First-principles data

Formula & Space group & Case & Functional & Remark & Result \\
\hline
RhCo3 & P-6m2 & at 5 GPa & PBEsol & - & total magnetic moment per atom 0.00 μB per atom \\
ordered Ba₀.₅Ca₀.₅TiO₃ & P4/mmm & at 12 GPa & PBEsol & doubtful & reciprocal of the direction-averaged inverse hole effective mass 1.110 m0 \\